Simulation summary

| formula | symmetry | functional | remark | energy relative to the composition-weighted average of Sr2MgSb2 and Sr2MgAs2 in their Cmc21 forms [meV per atom] |
|---|---|---|---|---|
| monoclinic Sr4Mg2Sb3As | Cm | r2SCAN+rVV10 | doubtful: it includes the strain energy of another functional's geometry | 5.221 |
| orthorhombic Sr2MgSbAs | Cmc2_1 | r2SCAN+rVV10 | doubtful: it includes the strain energy of another functional's geometry | -1.704 |